| Compound | Symmetry | Method | Bulk modulus [GPa] |
|---|---|---|---|
| HfZr2N4 | Pnma | DFT (r2SCAN) | 186 |
| D019 Fe3Ge | - | DFT (r2SCAN) | 143 |
| BaCaGe | No. 62 | r²SCAN+rVV10 | 34 |
| Mg3Au2Sn | No. 123 | DFT (r2SCAN) | 70 |
| ordered BeTe0.5Se0.5 | No. 115 | r²SCAN+rVV10 | 69 |
| MgNi8Co3(PO4)8 | No. 1 | r²SCAN+U | 108 |
| ZrTiZnN | No. 63 | DFT (r2SCAN) | 162 |
| fresnoite-type Rb2V3O8 | - | DFT (r2SCAN) | 42 |
| Li4Ag7Cd | P-1 | DFT (r2SCAN) | 64 |
| YHf3N4 | No. 194 | DFT (r2SCAN) | 243 |
| Bi8Te3 | No. 166 | r²SCAN+D4 | 32 |
| Pr2Pt5Cu5 | Pmmm | DFT (r2SCAN) | 162 |
| TiMoTc2 | No. 225 | r²SCAN+rVV10 | 267 |
| Sc4Mg3Cu | No. 229 | DFT (r2SCAN) | 59 |
| BaCaNb4N8 | No. 162 | DFT (r2SCAN) | 95 |
| Lu24Cu7FeO48 | P-1 | DFT (r2SCAN) | 168 |